First-principles data

| Crystal | Symmetry | Case | Functional | ⟨me*⟩ (G₀W₀) [mₑ] |
|---|---|---|---|---|
| Ni6Zr7S14 | P3 | start: r²SCAN, carriers: electrons | G0W0@r2SCAN, with spin-orbit coupling where it matters, averaged at 300 K, over all directions | 1.22 |
| ScAlCO | R-3m | start: r²SCAN, carriers: electrons | G0W0@r2SCAN, with spin-orbit coupling where it matters, averaged at 300 K, over all directions | 0.43 |
| Ni3Zr4S8 | P3m1 | start: r²SCAN, carriers: electrons | G0W0@r2SCAN, with spin-orbit coupling where it matters, averaged at 300 K, over all directions | 1.08 |
| MgPtS3 | R-3 | - | G0W0@r2SCAN, with spin-orbit coupling where it matters, averaged at 300 K, over all directions | 1.16 |